Simulation summary

[r2SCAN+rVV10] Fm-3m Cu(111) on I-4 BPO4(100): shortest nearest-neighbour distance across the interface = 2.29 Å, interface dipole = 0.630 eV
[r2SCAN+rVV10] Fm-3m Ag(111) on Cmce BaB2Se6(001) (remark: this method failed a lab check: work of separation): interfacial work of separation = 0.632 J/m²
[r2SCAN+rVV10 with HSE06 band edges] MoSi2N4/MoSe2 bilayer: ΔE_c (top layer relative to the bottom layer) = 0.204 eV
[r2SCAN+rVV10 with HSE06 band edges] I4/mmm BaO2(001) on I-42d ZnSiAs2(110), fit 2: ΔE_v (film relative to the substrate) = -0.834 eV, ΔE_c (film relative to the substrate) = 1.33 eV
[r²SCAN] GaFeMn in Pnma, (113) surface plane: vacuum work function = 4.32 eV
[r2SCAN+rVV10] I41/amd YSi2(001) on Pm-3m TmAu(100): interfacial work of separation = 2.85 J/m², shortest nearest-neighbour distance across the interface = 2.71 Å, work function of the film minus that of the substrate = 0.811 eV
[r2SCAN+rVV10] Fm-3m Pt(111) on Im-3m V(111), fit 2: interfacial work of separation = 6.05 J/m², shortest nearest-neighbour distance across the interface = 2.43 Å, work function of the film minus that of the substrate = 1.91 eV
[r2SCAN+rVV10 with HSE06 band edges] P-3m1 Ho2O2Se(01-11) on P2/c GdTaO4(001) (remark: 4f levels left out): ΔE_v (film relative to the substrate) = 2.86 eV, ΔE_c (film relative to the substrate) = 0.224 eV
[r2SCAN+rVV10] P-4m2 AlGaAs2(100) [zincblende (110)] on P21/c SrNb2O6(010), fit 2: interfacial work of separation = 0.794 J/m², shortest nearest-neighbour distance across the interface = 1.83 Å, interface dipole = 1.38 eV
[r2SCAN+rVV10] Pnma Ca2Ge(100) on P63/mmc WSe2(0001): interfacial work of separation = 0.585 J/m², shortest nearest-neighbour distance across the interface = 2.93 Å, interface dipole = -1.48 eV
[r2SCAN+rVV10] In5P3S3 in Pmm2: shear modulus of elasticity = 18 GPa, Young's modulus of elasticity = 46 GPa
[r2SCAN+rVV10 with HSE06 band edges] P63mc GaN(0001)A on P63/mmc WSe2(0001): ΔE_v (film relative to the substrate) = -0.403 eV, ΔE_c (film relative to the substrate) = 1.38 eV
[r2SCAN+rVV10] Pmmn CuTe(001) on R-3m B6O(10-11) (remark: this method failed a lab check: work of separation): interfacial work of separation = 1.57 J/m²
[r2SCAN+rVV10 with HSE06 band edges] C2/m NbAs2(001)/R-3 ZnSnF6(01-12) (remark: this method failed a lab check: a barrier's change between two metals on one substrate): φ_Bn = 0.387 eV, φ_Bp = 5.94 eV
[r2SCAN+rVV10] Fm-3m Ag(111) on Fd-3m MgSc2S4(110): shortest nearest-neighbour distance across the interface = 2.49 Å, interface dipole = -0.0889 eV
[HSE06+SOC] interface of InGaAs (In content 56.25%) with InGaP (In content 68.75%) on InP(001): ΔE_c (second layer relative to the first layer) = 0.407 eV, ΔE_v (first layer relative to the second layer) = 0.321 eV, calculated E_g(first layer) = 0.601 eV, calculated E_g(second layer) = 1.33 eV
[r²SCAN] Ba3Al on amorphous HfO2 (remark: a learned potential made the glass): electrode work function (WF) after interface cleavage = 2.32 eV
[r2SCAN+rVV10 with HSE06 band edges] interface between Re(0001) and Ga2O3(01−12) (corundum structure): φ_Bn = 1.22 eV
[HSE06+SOC] interface of Ge with ZnSe on GaAs(110): ΔE_v (first layer relative to the second layer) = 1.55 eV, calculated E_g(first layer) = 0.711 eV, calculated E_g(second layer) = 2.32 eV; vs experiment: the interface of Ge with ZnSe: valence band offset = 1.41 eV (Ge's edge is the higher)
[r2SCAN with HSE06 band edges] Au–InAlP2(001) interface (remark: this method failed a lab check: a barrier's change between two contacts on one III–V crystal; this method failed a lab check: a barrier's change between two nitrides or other such compounds on Si or Ge): φ_Bn = 1.25 eV, φ_Bp = 0.984 eV
[r2SCAN+rVV10 with HSE06 band edges] Pm-3n Nb3Ge(110)/Fm-3m Na2S(110), fit 2 (remark: this method failed a lab check: a barrier's change between two metals on one substrate): φ_Bn = 0.137 eV, φ_Bp = 3.45 eV
[r2SCAN+rVV10 with HSE06 band edges] P63/mmc WS2(0001) on R-3m SrNiF6(11-20): ΔE_v (film relative to the substrate) = 3.11 eV, ΔE_c (film relative to the substrate) = 0.782 eV
[r2SCAN with HSE06 band edges] interface between Ta3Ca and a-HfO2 (remark: a learned potential made the glass; doubtful): φ_Bp = 4.51 eV
[r2SCAN+rVV10 with HSE06 band edges] P63mc InN(10-10) on Immm K2PtS2(011): ΔE_v (film relative to the substrate) = 0.185 eV, ΔE_c (film relative to the substrate) = -1.54 eV